DFT results

| Compound | Space group | Case | Theory | Remark | Surface energy σ [J/m2] |
|---|---|---|---|---|---|
| hexagonal Sn3BN3 | P63/m, hexagonal | (11-20) slab | DFT-r2SCAN | - | 0.48 |
| monoclinic Ag2VO3(OH) | P21, monoclinic | (11-1) slab | r2SCAN+rVV10 | perhaps lowered by a distortion | 0.55 |
| tetragonal FeCoAl2 | I4/mmm, tetragonal | (100) slab | DFT-r2SCAN | - | 2.23 |
| Y2Te3O12 | Pbcn | (100) surface | DFT-r2SCAN | - | 0.43 |